According to RPBE on r2SCAN geometries, Ga on B's site in TaB2 [P6/mmm] (remark: not checked against measurements) has a Ga impurity formation energy, referenced to bulk Ga and bulk B of 3.95 eV.
According to LAK on r2SCAN geometries, an O atom (bonded to 3 In and 1 Ga; 3.28 Å from the defect) at an O vacancy with one H 2.6 Å away (charge -1; as H on metal; the missing O was bonded to 3 In; the metals nearest to the vacant site are In at 1.7 Å, In at 1.8 Å, In at 2.3 Å, In at 3.1 Å and Ga at 3.4 Å) in amorphous InGaZnO_x (In/Ga/Zn molar ratio 2/1/1) (remark: such values missed their lab check; a learned potential made the glass; it may ionize in a larger cell; metals trap two of the electrons, and in HSE06 such forms are almost never as stable as charge +1) has a C_Q(¹⁷O) of -2.08 MHz.
At the HSE06 hybrid DFT level, Si on Ge's site next to a vacancy of Ge in rutile GeO2 [P42/mnm] (charge -2, spin 1, about C1 symmetry, nucleus: O with 2 Ge at 1.90 to 1.91 Å, with the most spin) (remark: the sign means little, as η is near 1) shows an e²qQ/h for ¹⁷O of -13.4 MHz and an EFG asymmetry parameter η of 0.92.
According to r2SCAN meta-GGA, Sb substituting for Cd in cubic CdTe (M$_{tot}$ = 0 μ_B at q = +1, M$_{tot}$ = 1 μ_B at q = 0) (remark: one vibration describes it poorly; such values missed their lab check) has a Huang–Rhys factor for lattice relaxation after the charge-state change 0 → +1, evaluated in charge state +1 of 85, an effective phonon energy at charge +1, +1/0 configuration coordinate of 8 meV, an effective phonon energy at charge 0, +1/0 configuration coordinate of 6 meV and a free-to-bound emission linewidth at 0 K (hole capture in charge state 0) of 0.11 eV.
At the r2SCAN meta-GGA level, a Ga atom (bonded to 4 O; 3.82 Å from the defect) at interstitial H (charge -1; as H on metal; nearest metals Zn at 1.6 Å, Zn at 1.9 Å, In at 2.0 Å, Zn at 2.2 Å and In at 3.4 Å) in amorphous InGaZnO_x (In/Ga/Zn molar ratio 5/1/6) (remark: not checked against measurements; a learned potential made the glass; usually not the lowest form at this charge; without the cell's charged background, about 0.2 eV higher per unit of positive charge; with the core hole its sign may differ) shows an initial-state Ga 1s core-level shift (CLS) from the mean Ga binding energy in the defect-free film of -0.02 eV and an initial-state Ga 1s core-level binding energy shift relative to the same atom in the defect-free structure of 0.07 eV.
According to r2SCAN on HSE06 geometries, C substituting for O adjacent to Sc substituting for Zr in monoclinic ZrO$_2$ (charge 0, spin 1/2, on the O site with 3 Zr at a mean 2.09 Å, about C1 symmetry, nucleus: Zr with 6 O at 2.11 to 2.29 Å and 1 C at 2.22 Å, 2.22 Å from the atom with the most spin) (remark: this charge is never the stable one; the isotropic part lacks core polarization; in a test radical the isotropic part was over 25% off the all-electron value) has a ⁹¹Zr anisotropic hyperfine coupling constant b (A∥ = a + 2b) of -3.76 MHz.
According to DFT (PBEsol), Ti/Pt(100) (single adatom) (remark: the same calculation in r2SCAN+rVV10 missed its lab check on metal adatoms; the adatom is metastable, as it's lower once it enters or rearranges the surface) has an energy change on adsorbing an isolated atom on the surface (negative if bound) of -8.446 eV.
At the LAK on r2SCAN geometries level, an O atom (bonded to 3 Ga; 2.65 Å from the defect) at an O vacancy holding one H (charge +1; as H on metal; the missing O was bonded to 2 Ga and 1 Zn; nearest metals Zn at 1.9 Å, Ga at 2.0 Å, Ga at 2.5 Å, Ga at 3.1 Å and Ga at 3.2 Å) in a-GaZnO (Ga:Zn = 2:1) (remark: such values missed their lab check; a learned potential made the glass) shows a C_Q(¹⁷O) of 6.31 MHz.
At the rev-vdW-DF2 level, the band of the Si-I stretch of I bonded to Si (mixed with the skeletal bend at SiH2 bonded to I and O; one mode per cell) at the reacting site before the step O-SiH2I* + H2O → O-SiH2(OH)* + HI (earlier: SiH2I2 binds at O-H and loses I as HI) on alpha-cristobalite SiO$_2$ (101) surface carrying 4.9 × 10¹⁴ single silanols/cm² (A$_{cell}$ = 1.6 nm²) (remark: not checked against measurements; less sure, as it couples to atoms that were held) shows a per-cell infrared absorption intensity for light polarized normal to the surface of 4.1 km/mol.
According to B2GP-PLYP-D3(BJ)//ωB97X-D3(BJ), the gas-phase dissociative ionization e⁻ + ScCl3(py) → ScCl3 + pyridine⁺ + 2 e⁻ (py: pyridine) (remark: not checked against measurements) has a thermochemical reaction threshold ΔE(0 K) of 10.98 eV.
At the HSE06-D3(BJ)//r2SCAN+rVV10 level, the reaction SiCl3* → SiCl2* + Cl* (decomposition of an adsorbed fragment; the group's Cl moves to a surface Ge atom that is bonded to its site, and its Si atom bonds to a surface Ge atom that is bonded to its site) at neighbouring atoms of two dimers in one row (Ge-SiCl3 and Ge-Cl) on otherwise unpassivated Ge(001)-(2×1) (lateral cell area of 2.56 nm²) (remark: not checked against measurements; a state with two lone dangling bonds may have a lower, spin-polarized form) shows a reaction energy, E(products) − E(reactants) of 0.42 eV.
According to r2SCAN+rVV10 on rev-vdW-DF2 geometries, an ordered monolayer of the amine C8H19N (R-NH2 → RNH2*, R = octyl) on pristine (1-102) face of the α polymorph of Al$_2$O$_3$ (2.74 molecules per square nanometre, with 2 in the computational cell) (remark: this kind of calculation missed its lab check; such changes were mostly too negative) has a coating-induced vacuum level shift without band bending of -1.71 eV.
According to LAK with a full core hole on r2SCAN geometries, an O atom (of a hydroxyl; neighbours Zn at 2.07 Å (which has 4 O), In at 2.12 Å (5 O); H at 0.974 Å; 0.97 Å from the defect) at interstitial H (charge +1; as a hydroxyl; nearest metals Zn at 2.4 Å, Zn at 2.5 Å, In at 2.6 Å, Ga at 2.6 Å and In at 2.7 Å) in amorphous InGaZnO_x (In/Ga/Zn molar ratio 1/3/2) (smeared by 1 eV, energy axis anchored to the peak position measured for ZnO) (remark: such values missed their lab check; a learned potential made the glass) has an O K-edge absorption onset at a cross section of 0.25 Mb of 533.50 eV, a center of mass of the O K-edge XAS spectrum between 528 and 548 eV of 538.88 eV, a location of the 1st of 2 maxima in the O K-edge absorption cross-section of 536.8 eV and an O K-edge NEXAFS peak energy (2nd peak out of 2) of 538.8 eV.
At the PBE0-D3(BJ)/SMD//B3LYP-D4 level, the Si-Ge bond-breaking step in wet etching of SiGe (modeled by the SiH$_2$(GeH$_3$)-GeH$_3$ cluster) by liquid water (pure water, 2 explicit water molecules added, direct reaction, no adduct formed) (remark: this method missed its lab check; rough, as its top isn't a saddle; ωB97M-V's barriers for Ge and SiGe are far above those from measured etch rates) shows an overall free-energy barrier ΔG‡ (25 °C, largest climb from the reactants or any earlier minimum) of 132.9 kJ mol⁻¹ and a log10 of the reaction rate per bond in 1/s from the Eyring equation for pure water at 25 °C of -10.5.
At the r2SCAN ΔSCF on r2SCAN+rVV10 geometries level, a surface O atom (bonded to 3 Hf, and to Al of the adsorbate; 3.1 Å below the adsorbate-free surface's top heavy atom) beside intact adsorbed AlEt3 on amorphous HfO$_2$ surface at a coverage of 6.7 F atoms per nm² (surface concentration Γ = 0.84 nm⁻²) (remark: its lab check passed, but had no case like this; one small patch, and a learned potential made the glass; the surface is metastable, as it has a lower form) shows an O 1s core-level binding energy (CLBE, from the surface's pre-adsorption vacuum level, aligned to one measured peak) of 536.49 eV, an O 1s chemical shift referenced to the substrate's own O 1s line of 0.86 eV, an O 1s XPS shift due to initial-state effects, measured from the substrate's own peak of 0.72 eV and a final-state contribution to the O 1s core-level shift relative to the substrate peak of 0.14 eV.
At the RPBE level, diffusion of the pair of substitutional Ti and a vacancy on Al sites along the Σ5 (310)[001] symmetric tilt grain boundary in CsCl-type IrAl (remark: not checked against measurements) shows a defect formation energy at the boundary minus that of the same defect in bulk IrAl of -0.30 eV.
According to r2SCAN meta-GGA, S at the asymmetric 52.2° grain boundary (3 -4 0)/(2 -11 10) (Σ75) in CsCl-type RuAl (lowest arrangement found, 3.0 solute atoms per nm²) (remark: not checked against measurements; the solute changed the boundary's structure; counted from an added atom in the bulk, though it's lower there on a host's site) has a segregation energy from an interstitial site in bulk RuAl (negative if bound) (mean per solute atom) of -3.96 eV.
At the HSE06-D3(BJ)//r2SCAN+rVV10 level, the etch step (*NH)2(*O)Si(OH) + H2O(g) + H2O(g) → (*NH)(*O)Si(OH)2 + *NH2 + H2O(g) (H2O breaking the Si-N back bond, with a second H2O as the proton's relay) on amorphous Si$_2$N$_2$O with NH$_2$, OH and NH surface densities of 1.7, 3.4 and 3.4 nm⁻², respectively (Si center, neighbors before reaction O (1.62 Å), O (1.66 Å), N (1.70 Å) and N (1.73 Å), scission of the 1.73 Å bond, 1.18 nm² cell) (remark: r2SCAN+rVV10 missed its lab check on barriers; its edge-sharing tetrahedra may be unusually reactive; one patch of a glass that a learned potential made; one site of one small amorphous model; the surface is metastable, as it has a lower form) shows an E(TS) − E(adsorbed reactants) of 1.50 eV, a saddle-point energy relative to the separated-reactant asymptote of 0.10 eV and a reverse activation barrier with respect to the adsorbed final state of 1.52 eV.
According to optB88-vdW//rev-vdW-DF2, the reaction Ir(EtCp)(cod)(g) + 26/5 N2H4(g) → Ir(s) + 52/5 HCN(g) + 13/2 H2(g) + 23/5 CH4(g) (cod: 1,5-cyclooctadiene) (remark: this method missed its lab check, putting depositions too far uphill) has a ΔE$_{rxn}$ (electronic) of 7.04 eV, a reaction free energy at 200 °C with each gas at 1 bar of -6.50 eV, a reaction free energy at 300 °C with each gas at 1 bar of -8.79 eV and a reaction free energy at 400 °C with each gas at 1 bar of -11.09 eV.
According to r2SCAN-D4/SMD//B3LYP-D4, the wet-etch step in which aqueous F⁻ breaks the Mo-O bond of the MoO$_3$ cluster model MoO$_2$(OH)-OMoO$_2$OH (no extra explicit H2O, [etchant] = 1 M, pathway where the new group coordinates to the metal first) (remark: this method missed its lab check; the vibrations don't confirm a saddle; includes the metal's uptake of water; the metal may hold too few waters; with so few waters the separated reactants lie too high, so the etchant seems too reactive; forms with a further bridge, which can be much lower, were left out) has a G$_{rel}$(TS2) at 25 °C (Mo–O bond rupture, isolated reactants = 0) of -97.1 kJ mol⁻¹.
According to r2SCAN+rVV10//rev-vdW-DF2, the reaction W((CH3)3CN)2(N(CH3)2)2(g) + 9 H2(g) → W(s) + 2 N2(g) + 12 CH4(g) (remark: this method missed its lab check, putting depositions too far uphill) has a ΔE$_{rxn}$ (electronic) of -7.63 eV, a reaction free energy at 200 °C with each gas at 1 bar of -10.18 eV, a reaction free energy at 300 °C with each gas at 1 bar of -10.86 eV and a reaction free energy at 400 °C with each gas at 1 bar of -11.50 eV.
According to r2SCAN+rVV10//rev-vdW-DF2, HCOO adsorbed on Ru(0001) precovered with 1.9 chd per nm² (1.59 nm² cell, chd: 1,3-cyclohexadiene) (remark: the same calculation in rev-vdW-DF2 missed its lab check on clean surfaces; the clean surface's cell may differ in width) has a change in adsorption energy relative to the clean surface (positive = weaker binding) of -0.11 eV.
At the RPBE//rev-vdW-DF2 level, the reaction Ir(CH2CCH2)* → Ir* + CH2CCH2* on Si-terminated IrSi(011) (axes b < a < c) precovered with 16.5 Si per nm² (1.57 nm² cell) (remark: the surface itself rearranges; the barrier may be too low, as DFT didn't follow the whole path) shows an E$_a$ from the adsorbed reactant of 0.66 eV, an E$_a$,rev (from separately adsorbed products) of 1.90 eV and a change in apparent activation energy relative to the clean surface, both measured from the gas phase of -1.66 eV.
At the rev-vdW-DF2 level, H/Al$_3$Sc(111) (Al/Sc termination, Sc precoverage 6.9 nm⁻²) (lateral cell area: 1.16 nm²) (remark: the program warned about an electronic state) shows a total net Bader charge summed over the adsorbate atoms of -0.79 e, an adsorption-induced work function change of -0.03 eV and a highest harmonic vibrational frequency of the adsorbate of 987 cm^-1.